compound & space group & theory & remark & result \\
\hline
hexagonal Sc$_6$RuP$_2$ & P$\bar{6}$2m & MACE-MPA-0 (machine-learned potential) & - & lowest optical phonon at the zone centre (negative if imaginary) 86.39 cm⁻¹ \\
trigonal ordered Rb$_{0.5}$K$_{2.5}$P & P3m1 & PET-OMAD-S (machine-learned potential) & - & lowest optical phonon at the zone centre (negative if imaginary) 35.18 cm⁻¹ \\
trigonal SrMg$_5$P$_4$ & P$\bar{3}$m1 & MACE-MPA-0 (machine-learned potential) & - & lowest optical phonon at the zone centre (negative if imaginary) 74.56 cm⁻¹ \\
hexagonal Sc$_3$Ru$_3$Ge$_2$Si & P$\bar{6}$2m & DFT (PBEsol) & - & lowest optical phonon at the zone centre (negative if imaginary) 133.0 cm⁻¹ \\
tetragonal Ta$_5$W$_4$Pt & P4/mmm & EAM (force field) & - & lowest optical phonon at the zone centre (negative if imaginary) 48.44 cm⁻¹ \\
tetragonal Co$_2$PtAl$_3$ & P4/mmm & MACE-MPA-0 (machine-learned potential) & doubtful: it relaxed to a cell whose proportions differ from the given one's by over 8% & lowest optical phonon at the zone centre (negative if imaginary) 88.13 cm⁻¹ \\
monoclinic Bi$_3$SbTe$_6$ & P2$_1$/m & DFT (r2SCAN) & - & lowest optical phonon at the zone centre (negative if imaginary) 14.03 cm⁻¹ \\
orthorhombic V$_3$CrMn & Cmcm & PET-OMat-S (machine-learned potential) & - & lowest optical phonon at the zone centre (negative if imaginary) 127.2 cm⁻¹ \\
Hf3NbC2Si2 & P3m1 & PET-OMat-S (machine-learned potential) & - & lowest optical phonon at the zone centre (negative if imaginary) 68.26 cm⁻¹ \\
hexagonal CrNi$_5$ & P$\bar{6}$2m & MEAM (force field) & - & lowest optical phonon at the zone centre (negative if imaginary) 150.8 cm⁻¹ \\
LaAl2C2 & P-3m1 & DFT (PBEsol) & - & lowest optical phonon at the zone centre (negative if imaginary) 178.1 cm⁻¹ \\
triclinic FrGaSSe & P$\bar{1}$ & DFT (PBEsol) & - & lowest optical phonon at the zone centre (negative if imaginary) 24.79 cm⁻¹; mean electronic relative permittivity 4.401; long-wavelength refractive index (mean over directions) 2.098 \\
orthorhombic BaH$_2$TeO$_2$F$_4$ & Pmn2$_1$ & DFT (PBEsol) & - & lowest optical phonon at the zone centre (negative if imaginary) 57.25 cm⁻¹ \\
tetragonal Sc$_5$SbTe$_4$ & I4/m & DFT (PBEsol) & - & lowest optical phonon at the zone centre (negative if imaginary) 41.86 cm⁻¹ \\
trigonal La$_6$Co$_2$Ni & P$\bar{3}$1m & DFT (PBEsol) & - & lowest optical phonon at the zone centre (negative if imaginary) 44.83 cm⁻¹ \\
monoclinic Sc$_4$FeBi & C2/c & DFT (PBEsol) & - & lowest optical phonon at the zone centre (negative if imaginary) 49.85 cm⁻¹ \\
rhombohedral Mg$_2$LaZn$_2$Sn$_2$ & R$\bar{3}$m & DFT (PBEsol) & - & lowest optical phonon at the zone centre (negative if imaginary) 37.28 cm⁻¹ \\
cubic Sr$_8$N$_4$O & F$\bar{4}$3m & vdW-DF-cx & - & lowest optical phonon at the zone centre (negative if imaginary) 81.40 cm⁻¹ \\
tetragonal Ta$_2$RuPt & I4/mmm & DFT (PBEsol) & - & lowest optical phonon at the zone centre (negative if imaginary) 111.6 cm⁻¹ \\
orthorhombic V$_5$Al & Cmmm & MACE-MPA-0 (machine-learned potential) & - & lowest optical phonon at the zone centre (negative if imaginary) 124.9 cm⁻¹ \\
tetragonal BaPt$_2$Al$_2$ & P4/nmm & DFT (PBEsol) & - & lowest optical phonon at the zone centre (negative if imaginary) 47.41 cm⁻¹ \\
orthorhombic CdHg$_2$Se$_2$Te & Cmc2$_1$ & MACE-MPA-0 (machine-learned potential) & - & lowest optical phonon at the zone centre (negative if imaginary) 22.46 cm⁻¹ \\
V11Cr & Cmmm & DFT (PBEsol) & - & lowest optical phonon at the zone centre (negative if imaginary) 149.2 cm⁻¹ \\
orthorhombic Ba$_2$AuSe & Pmmn & PET-OMat-S (machine-learned potential) & - & lowest optical phonon at the zone centre (negative if imaginary) 34.42 cm⁻¹ \\